Within r2SCAN, a Ga atom (with a share of the trapped electrons; neighbours O at 1.91, 2.09, 2.18 and 2.27 Å; nearest metal Zn at 2.58 Å; 1.52 Å from the defect) at an O vacancy with one H 2.4 Å away (charge -1; as H on metal; the missing O was bonded to 2 Ga and 1 Zn; the metals nearest to the vacant site are Ga at 1.5 Å, Zn at 1.7 Å, Ga at 2.1 Å, Ga at 2.6 Å and Ga at 2.9 Å) in non-crystalline Ga-Zn oxide of metal composition Ga:Zn = 5:1 (remark: not checked against measurements; a learned potential made the glass; metals trap two of the electrons; without the cell's charged background, about 0.2 eV higher per unit of positive charge; with the core hole its sign may differ) is found to have an initial-state ΔBE(Ga 1s) vs. the Ga mean in the defect-free film of 0.10 eV and a Ga 1s binding energy shift in the initial-state approximation, relative to the same atom without the defect of -0.28 eV. A Ga atom (bonded to 5 O; 3.81 Å from the defect) at an O vacancy holding one H (charge -1; as H on metal; the missing O was bonded to 3 Ga; nearest metals Ga at 1.4 Å, Ga at 1.9 Å, Ga at 2.0 Å, Ga at 3.2 Å and Ga at 3.5 Å) in non-crystalline In-Ga oxide of metal composition In:Ga = 1:5 was studied in r2SCAN (remark: not checked against measurements; a learned potential made the glass; metals trap two of the electrons, and in HSE06 such forms are almost never as stable as charge +1; without the cell's charged background, about 0.2 eV higher per unit of positive charge; with the core hole its sign may differ), where its initial-state ΔBE(Ga 1s) vs. the Ga mean in the defect-free film equals -0.20 eV and its Ga 1s binding energy shift in the initial-state approximation, relative to the same atom without the defect equals -0.17 eV. A Ga atom (neighbours O at 1.85, 1.87, 1.90 and 1.90 Å; nearest metal Ga at 3.08 Å) in amorphous mixed oxide of indium, gallium and zinc in the atomic proportions 1:4:1 (pristine, quenched model 5) was studied in r2SCAN (remark: not checked against measurements; a learned potential made the glass), where its initial-state ΔBE(Ga 1s) vs. the Ga mean in the defect-free film equals 0.27 eV.